Calculated properties

Calculations on a (111) superlattice composed of the perovskites SrTiO3 and CaTiO3 (1 and 1 cation planes in turn, stress-free, space group Pmn21, pseudocubic axes a ≤ b ≤ c, single domain at 0 K and fixed strain) with LDA (remark: the same calculation in r2SCAN+rVV10 missed its lab check; functionals disagree over twofold along one direction; the cell is polar, so this may be a frozen ferroelectric's response; omits the quantum motion that keeps real SrTiO3 non-polar) yield a lowest principal static permittivity of 128, a middle principal static permittivity of 215 and a highest principal static permittivity of 240.

With GGA-PBEsol, we obtain for the perovskite phase of CaTiO3 ((110) film at +2% biaxial strain, space group Pna21, pseudocubic axes a ≤ b, single domain at 0 K and fixed strain) (remark: the same calculation in r2SCAN+rVV10 missed its lab check; the cell is polar, so this may be a frozen ferroelectric's response; r2SCAN+rVV10 overestimates undoped CaTiO3's permittivity) a lowest principal static permittivity of 66.8, a middle principal static permittivity of 224 and a highest principal static permittivity of 226.